Calculated properties

Ti6TaMo2 intermetallic (space group C2/m, monoclinic) was studied in r²SCAN, where its elastic constant (C11) equals 217 GPa, its elastic constant (C12) equals 98.0 GPa, its elastic constant (C13) equals 96.0 GPa, its elastic constant (C22) equals 244 GPa, its elastic constant (C23) equals 103 GPa and its elastic constant (C33) equals 226 GPa.

Within r²SCAN, La4AgAl intermetallic (space group P21/m, monoclinic) is found to have a colour CIELAB (L*) of 84, a colour CIELAB (a*) of -1, a colour CIELAB (b*) of 6 and a colour CIELAB (C*) of 6.

sodium orthotellurate (space group R-3, rhombohedral) was studied in r²SCAN, where its energy above hull equals 0.0 meV/atom, its cohesive energy equals 3.63 eV/atom, its density equals 3.57 g/cm³ and its formation energy with spin-orbit coupling equals -1.645 eV/atom.

Ta4FeNi intermetallic (space group I422, tetragonal) was studied in r²SCAN, where its permittivity at 633 nm (ε1) equals 0.63 and its permittivity at 633 nm (ε2) equals 29.

Within r²SCAN, cesium zirconate (space group Cmcm, orthorhombic) is found to have a mean Bader basin volume (Cs) of 33.0 Å³, a mean Bader basin volume (Zr) of 11.6 Å³ and a mean Bader basin volume (O) of 17.7 Å³.

ordered Sc3CSe1.5S0.5 (space group C2/m, monoclinic) was studied in r²SCAN, where its elastic constant (C11) equals 219 GPa, its elastic constant (C12) equals 53.2 GPa, its elastic constant (C13) equals 60.9 GPa, its elastic constant (C22) equals 220 GPa, its elastic constant (C23) equals 60.4 GPa and its elastic constant (C33) equals 209 GPa.

Cs2HgPb intermetallic (space group Cmcm, orthorhombic) was studied in r²SCAN, where its mean Bader charge (Cs) equals 0.67 e, its mean Bader charge (Hg) equals -0.53 e and its mean Bader charge (Pb) equals -0.80 e.

Nb3Mn8Ga (space group R3m) was studied in r²SCAN, where its states at the Fermi level equals 0.72 per eV per atom.

Ba3Sr3In2Ga intermetallic (space group P-62m, hexagonal) was studied in r²SCAN, where its bulk modulus equals 19 GPa.

CrFe3Pt12 intermetallic (space group P4/mmm, tetragonal) was studied in r²SCAN, where its states at Fermi level with spin-orbit coupling equals 0.89 per eV per atom and its cohesive energy with spin-orbit coupling equals 5.23 eV/atom.

Sc3Zn3C (space group Fd-3m) was studied in r²SCAN, where its states at the Fermi level equals 0.45 per eV per atom.

Within r²SCAN, Ni3Zn intermetallic (space group Pmmn, orthorhombic) is found to have a resistivity times mean free path along worst axis of 10.4 ×10⁻¹⁶ Ω m² and a spin polarisation of current of 63 %.